When a neutral Nb vacancy (VNb) in ordered Ta<sub>0.5</sub>Nb<sub>0.5</sub>N in #187 (36-atom cell) is calculated with GGA-PBEsol, the near-Fermi-level density of states (DOS, window half-width ≈ 0.4 eV) is 0.224 states/eV per atom.
We ran GGA-PBE on the SnRh(001) surface in #198 (7.7 Å film) and found that its near-Fermi-level density of states (DOS, window half-width ≈ 0.2 eV) is 0.619 states/eV per atom.
We ran MACE-MPA-0 (machine-learned potential) on NbTaTiC<sub>3</sub> in #44 and found that its B<sub>0</sub> is 322 GPa.
We ran GGA-PBE on Pt3S2Se4 in C2/m and found that its near-Fermi-level density of states (DOS, window half-width ≈ 0.4 eV) is 0.206 states/eV per atom.
We ran SevenNet-l3i5 (machine-learned potential) on an Al substitutional on Si (AlSi) in willemite-II Si<sub>3</sub>N<sub>4</sub> (1 in 24) and found that its substitution energy is 0.18 eV.
We ran DFT-LDA on a neutral Sn vacancy (VSn) (site 1 of 2) in SnC in #186 (32-atom cell) (remark: doubtful) and found that its total spin moment m<sub>s</sub> of the cell is 0.437 Bohr magnetons and its largest on-site spin moment is 0.214 Bohr magnetons.
We ran r²SCAN on a neutral P vacancy (VP) (next to 3 Ca and 6 Li) in CaLiP in #157 (27-atom cell) and found that its average nearest-neighbor outward relaxation at the defect site is 0.048 angstrom and its maximum change in position of a host atom is 0.110 angstrom.
When a neutral Ni vacancy in MnFeNi in P3m1 (27-atom cell, from the pure elements) is calculated with MACE-MPA-0 (machine-learned potential), the defect formation energy is 1.66 eV.
When the (10-10) surface of Ru2B3 in P63/mmc (10.0 Å film) is calculated with r2SCAN+D3(BJ)-ATM, the calculated band gap E<sub>g</sub> is 0.00 eV.
We ran PBE+D3(BJ) on In6Se3Te2S in Cm and found that its density is 5.434 g/cm3, its average nearest-neighbor distance ⟨d<sub>NN</sub>⟩ is 2.657 angstrom, its a is 7.112 angstrom, its lattice parameter b is 12.31 angstrom, its unit-cell parameter c is 8.782 angstrom and its angle β between the conventional lattice vectors a and c is 105.4 °.
When NbHfS<sub>4</sub> in #10 is calculated with PBE+D3(BJ), the average spacing between adjacent layers is 5.727 angstrom.
Experimentally, MgO (Fm-3m) has an electron affinity of 1 eV. When the (110) facet of periclase (MgO) (16.4 Å film) is calculated with PBE+D3(BJ), the conduction band minimum below the vacuum level is 2.64 eV.
When neutral Au on the Hf site (AuHf) (next to 2 Ag, 9 Al, 1 Au and 4 Hf) in Al<sub>6</sub>AgAuHf<sub>4</sub> in #12 (36-atom cell, from the pure elements) is calculated with GGA-PBEsol, the defect formation energy is 0.80 eV.
We ran r²SCAN on ordered Hf<sub>0.5</sub>Ti<sub>0.5</sub>O<sub>2</sub> in #12 and found that its calculated E<sub>g</sub> (direct) is 3.437 eV.
When Si<sub>2</sub>GeC in #115 is calculated with r²SCAN, the near-Fermi-level density of states (DOS, window half-width ≈ 0.4 eV) is 0.117 states/eV per atom and the maximum zone-centre vibrational frequency of the computational cell is 613.9 cm^-1.
When In2GaAlO6 in Cm is calculated with GGA-PBE, the conduction-band effective mass is 0.20 mₑ.
When a sheet of Bi2SSeTe in R3m (1 layer) is calculated with PBE+D3(BJ), the cleavage energy E<sub>cl</sub> is 0.44 J m-2.
When InSbSeTe<sub>2</sub> in #160 is calculated with DFT-LDA (remark: doubtful: the gap is so narrow that the bands may be crossed or inverted), the calculated band gap E<sub>g</sub> is 0.05 eV.
When the Al<sub>3</sub>AsSb<sub>2</sub>(010) surface in #44 (6.4 Å film) is calculated with GGA-PBEsol, the E<sub>surf</sub> is 0.70 J m-2.
We ran GGA-PBE on Sc substituting for Ti in TiPtSe4 in P-3m1 (1 in 4) (remark: doubtful: it includes the strain energy of another functional's geometry) and found that its substitution energy is -1.02 eV.
We ran GGA-PBEsol on the AgKBr<sub>2</sub>(10-10) surface in #164 (7.3 Å film) and found that its E<sub>vac</sub> − E<sub>VBM</sub> is 5.33 eV.
When AlInSe<sub>3</sub> in #9 is calculated with HSE, the calculated band gap E<sub>g</sub> is 2.08 eV.
Experiment gives Tl (phase not stated) a mean surface energy of 0.562 J/m² (525 to 559 K). We ran PET-MAD-S 1.6 (machine-learned potential) on the hcp Tl(11-20) surface (8.6 Å film) and found that its E<sub>surf</sub> is 0.36 J m-2.
We ran DFT-LDA on a sheet of VSnS4 in C2/m (1 layer) and found that its near-Fermi-level density of states (DOS, window half-width ≈ 0.2 eV) is 0.436 states/eV per atom, its spin polarisation near the Fermi level is 47.04 % and its largest on-site spin moment is 0.820 Bohr magnetons.
We ran GGA-PBEsol on the Al<sub>6</sub>Cu<sub>2</sub>NiCo(11-20) surface in #156 (6.1 Å film) and found that its vacuum work function is 4.66 eV.
We ran DFT-LDA on the CuAl<sub>2</sub>(100) surface in #12 (13.4 Å film) and found that its vacuum work function is 4.38 eV.
In the lab, bulk PbS (Fm-3m) shows a band gap of 0.41 eV (bulk). We ran DFT-LDA on the B1 PbS(001) surface (11.8 Å film) and found that its calculated band gap E<sub>g</sub> is 1.09 eV.
When the chi-Co<sub>3</sub>W(0001) surface (8.2 Å film) is calculated with PW91, the near-Fermi-level density of states (DOS, window half-width ≈ 0.2 eV) is 0.944 states/eV per atom, the spin polarisation near the Fermi level is -48.13 % and the largest on-site spin moment is 0.679 Bohr magnetons.
We ran r²SCAN on a Nb substitutional on Ta (Nb<sub>Ta</sub>) in TaVC<sub>2</sub> in #166 (1 in 7) and found that its near-Fermi-level density of states (DOS, window half-width ≈ 0.4 eV) is 0.420 states/eV per atom.
We ran r²SCAN on Ga<sub>3</sub>In<sub>2</sub>AlSb<sub>6</sub> in #157 and found that its ΔH<sub>f</sub> is -0.22 eV per atom.
When the ordered In<sub>0.25</sub>Al<sub>0.75</sub>N(11-20) surface in #156 (6.4 Å film) is calculated with GGA-PBEsol, the E<sub>vac</sub> − E<sub>VBM</sub> is 5.50 eV.
We ran HSE06@PBE on Cd4P6ICl in C2 and found that its calculated band gap E<sub>g</sub> is 1.72 eV.